## ordered Ge0.25Si0.75 [P-4m2], K atom occupying a Si lattice site, ordered alloy, Wyckoff position 2g with 2 Si and 2 Ge neighbors at an average distance of 2.38 Å
DD-RSH-CAM results
remark: this charge state isn't settled
distance from the K atom to its nearest neighbour, Si (charge +2): 2.93 Å
displacement of the K atom from the lattice site (charge +2): 0.74 Å

## 3C-SiC [F-43m], K atom occupying a C lattice site
HSE06 results
distance from the K atom to its nearest neighbour, Si (charge +1): 2.64 Å
displacement of the K atom from the lattice site (charge +1): 0.02 Å
distance from the K atom to its nearest neighbour, Si (charge 0): 2.67 Å
displacement of the K atom from the lattice site (charge 0): 0.04 Å

## zinc-blende Ge0.5Si0.5, K atom occupying a Ge lattice site
r2SCAN results
remark: this charge state isn't settled
distance from the K atom to its nearest neighbour, Si (charge -2): 2.77 Å
displacement of the K atom from the lattice site (charge -2): 1.38 Å

## hexagonal MoSi2, K interstitial
HSE06 results
remark: the guest may have taken a host atom's site; this charge state isn't settled
distance from the K atom to its nearest neighbour, Si (charge +1): 2.65 Å
distance from the K atom to its nearest neighbour, Si (charge -3): 2.53 Å